First-principles data

compound	system	method	remark	d_min(Zn–O) [Å]	distance from Zn to its farthest bonded O neighbor [Å]	r(Zn_surf–O_ads) [Å]
bare wurtzite ZnO(101̄0) surface	surface Zn atom (bonded to 3 O, and to O of the adsorbate; level with the adsorbate-free surface's top heavy atom; one of 2 alike) beside reacted hexafluoroacetylacetone (enol) (split into C5HF6O2 (on Zn) and H (on O)), surface coverage 0.75 nm⁻²	r²SCAN+rVV10	other products may be lower	1.89	1.99	2.05